{"compound": "tetragonal BeZnSi2P4", "space_group": "No. 82", "method": "HSE", "electronic contribution to the dielectric constant": 8.65, "real part of the refractive index": 2.94, "n_max − n_min": 0.024, "reflectance R (hν < E_g)": 0.243, "electronic polarisability [Å³ per formula unit]": 24.4}
{"compound": "monoclinic zinc molybdate", "space_group": "No. 14", "method": "r²SCAN", "first-neighbor distance r(Mo–O) [Å]": 1.76, "first-neighbor distance r(Zn–O) [Å]": 1.96}
{"compound": "cubic Fe2CoGe", "space_group": "No. 216", "method": "GGA-PBEsol", "electron-phonon mass enhancement parameter λ of minority-spin carriers": 0.11, "spin-resolved λ_tr for the minority channel": 0.11}
{"compound": "ZnCrRhO4", "space_group": "Imma", "method": "HSE", "electronic contribution to the dielectric constant": 4.99, "real part of the refractive index": 2.23, "n_max − n_min": 0.111, "reflectance R (hν < E_g)": 0.145, "electronic polarisability [Å³ per formula unit]": 10.2}
{"compound": "Ba4Ta2WO12", "space_group": "R3m", "method": "r²SCAN", "enthalpy of formation [eV atom⁻¹]": -3.2}
{"compound": "δ-aluminum oxyhydroxide", "space_group": "No. 31", "method": "r²SCAN", "average Al vibrational frequency ω_av [cm^-1]": 422, "average O vibrational frequency ω_av [cm^-1]": 531, "average H vibrational frequency ω_av [cm^-1]": 1686}
{"compound": "rhombohedral Al8C3N4", "space_group": "No. 166", "system": "at 600 K", "method": "r²SCAN", "cubic force at classical thermal amplitudes (% of harmonic)": 19, "percentage contribution of four-phonon processes to the scattering of heat-carrying phonons": 8, "percentage contribution of tunneling to thermal conductivity": 3}
{"compound": "orthorhombic Ba2ZnAs2", "space_group": "No. 72", "system": "at 300 K", "method": "r2SCAN+rVV10", "lattice thermal conductivity κ_L [W/mK]": 1.6, "lattice thermal conductivity κ_pure of isotopically pure material [W/mK]": 1.6, "κ_lat (grain size 100 nm) [W/mK]": 1.2, "phonon thermal diffusivity [mm²/s]": 1.2, "isochoric volumetric heat capacity [MJ/(m³ K)]": 1.33, "specific-heat-weighted anharmonic phonon linewidth in percent of frequency": 2.4}
{"compound": "tetragonal Al2SiTe", "space_group": "No. 122", "system": "electrons", "method": "r2SCAN + spin-orbit coupling", "thermoelectric power (TEP) at 300 K with doping of 1e+18 per cubic centimetre [μV/K]": -486, "thermoelectric power (TEP) at 300 K with doping of 1e+19 per cubic centimetre [μV/K]": -292, "thermoelectric power (TEP) at 300 K with doping of 1e+20 per cubic centimetre [μV/K]": -122, "thermoelectric power (TEP) at 300 K with doping of 1e+21 per cubic centimetre [μV/K]": -34}
{"compound": "monoclinic Cs2Sn3Sb2S10", "space_group": "No. 14", "system": "at 300 K", "method": "r2SCAN+rVV10", "frequency at 50% cumulative lattice thermal conductivity [cm^-1]": 22, "frequency at 90% cumulative lattice thermal conductivity [cm^-1]": 80}
{"compound": "monoclinic CsLi2(OH)3", "space_group": "No. 11", "system": "holes", "method": "r2SCAN + spin-orbit coupling", "remark": "The holes are so heavy that they may hop rather than move in bands, which the calculation assumes", "thermoelectric power (TEP) at 900 K with doping of 1e+18 per cubic centimetre [μV/K]": 892, "thermoelectric power (TEP) at 900 K with doping of 1e+19 per cubic centimetre [μV/K]": 694, "thermoelectric power (TEP) at 900 K with doping of 1e+20 per cubic centimetre [μV/K]": 495, "thermoelectric power (TEP) at 900 K with doping of 1e+21 per cubic centimetre [μV/K]": 297}
{"compound": "tetragonal AgMg2AlTe4", "space_group": "No. 121", "system": "holes", "method": "HSE06 + spin-orbit coupling", "thermoelectric power (TEP) at 600 K with doping of 1e+18 per cubic centimetre [μV/K]": 614, "thermoelectric power (TEP) at 600 K with doping of 1e+19 per cubic centimetre [μV/K]": 417, "thermoelectric power (TEP) at 600 K with doping of 1e+20 per cubic centimetre [μV/K]": 233, "thermoelectric power (TEP) at 600 K with doping of 1e+21 per cubic centimetre [μV/K]": 88}
{"compound": "monoclinic Zn2(BO3)(OH)", "space_group": "No. 4", "system": "electrons", "method": "HSE06 + spin-orbit coupling", "thermoelectric power (TEP) at 300 K with doping of 1e+18 per cubic centimetre [μV/K]": -398, "thermoelectric power (TEP) at 300 K with doping of 1e+19 per cubic centimetre [μV/K]": -208, "thermoelectric power (TEP) at 300 K with doping of 1e+20 per cubic centimetre [μV/K]": -66}
{"compound": "tetragonal KNiPS4", "space_group": "No. 136", "method": "r2SCAN+rVV10", "highest phonon frequency ω_max [cm^-1]": 623, "phonon band centre [cm^-1]": 248, "θ_D (from mean phonon frequency) [K]": 476, "maximum phonon gap [cm^-1]": 113, "ZPE [meV/atom]": 46.1, "gravimetric heat capacity at constant volume (298 K) [J g⁻¹ K⁻¹]": 0.584}
{"compound": "hexagonal LuAgSi", "space_group": "No. 189", "method": "r²SCAN", "plasma energy ħω_p along a [eV]": 1.2, "plasma energy along the c axis [eV]": 2.0}
{"compound": "B2 barium telluride", "method": "r2SCAN+rVV10", "enthalpy of formation [eV atom⁻¹]": -2.0, "experiment": "BaTe (Fm-3m): formation enthalpy = -269.6 kJ/mol"}
{"compound": "orthorhombic SrSi2O5", "space_group": "No. 64", "system": "holes", "method": "HSE06 + spin-orbit coupling", "peak relaxation-time-normalized power factor at 300 K [×10¹⁰ W/(m K² s)]": 11, "peak relaxation-time-normalized power factor at 600 K [×10¹⁰ W/(m K² s)]": 19, "peak relaxation-time-normalized power factor at 900 K [×10¹⁰ W/(m K² s)]": 28}
{"compound": "cubic Laves phase ThMg2", "method": "PBEsol + spin-orbit coupling", "SC gap [meV]": 0.071, "London magnetic penetration depth [nm]": 73, "SC coherence length (ξ) [nm]": 730, "electronic heat capacity coefficient renormalised by electron-phonon coupling [mJ/(K² mol of formula units)]": 8.0, "N(E_F) for both spins [per eV per atom]": 0.77, "plasma energy ħω_p [eV]": 3.3}
{"compound": "L12 NbRh3", "system": "at 600 K", "method": "r²SCAN", "remark": "metallic, and in good metals electrons carry most of the heat; by r2SCAN, their part is 86 W/(m K) at 300 K; the lattice part leaves out scattering by electrons, so may be too high", "lattice thermal conductivity κ_L [W/mK]": 14, "lattice thermal conductivity κ_pure of isotopically pure material [W/mK]": 14, "κ_lat (grain size 100 nm) [W/mK]": 11, "phonon thermal diffusivity [mm²/s]": 4.9, "isochoric volumetric heat capacity [MJ/(m³ K)]": 2.82, "specific-heat-weighted anharmonic phonon linewidth in percent of frequency": 0.72}
{"compound": "rhombohedral ZnAlAsS", "space_group": "No. 160", "system": "at 600 K", "method": "r²SCAN", "median mean free path Λ of thermal energy carriers [nm]": 76, "median phonon group velocity (heat-carrying modes) [km s⁻¹]": 2.9, "median lifetime of heat-carrying phonons [ps]": 25}
{"compound": "Ti2InN MAX phase", "system": "at 300 K", "method": "r²SCAN", "remark": "metallic, and in good metals electrons carry most of the heat; the lattice part leaves out scattering by electrons, so may be too high", "carrier thermal conductivity at 300 K according to the Wiedemann–Franz law [W/mK]": 22, "κ_L along a [W/mK]": 24, "b-axis lattice thermal conductivity [W/mK]": 24, "κ_lat (c axis) [W/mK]": 8.8}
{"compound": "monoclinic BaGaH5", "space_group": "No. 4", "method": "r²SCAN", "remark": "without LO-TO splitting", "highest Γ-point phonon frequency [cm^-1]": 1978}
{"compound": "monoclinic Ag2HgGeTeSe3", "space_group": "No. 8", "system": "electrons", "method": "HSE06 + spin-orbit coupling", "peak relaxation-time-normalized power factor at 300 K [×10¹⁰ W/(m K² s)]": 0.94, "peak relaxation-time-normalized power factor at 600 K [×10¹⁰ W/(m K² s)]": 4.5, "peak relaxation-time-normalized power factor at 900 K [×10¹⁰ W/(m K² s)]": 12}
{"compound": "tetragonal AgZn2InS4", "space_group": "No. 121", "method": "r²SCAN", "gravimetric heat capacity at constant volume (298 K) [J g⁻¹ K⁻¹]": 0.379}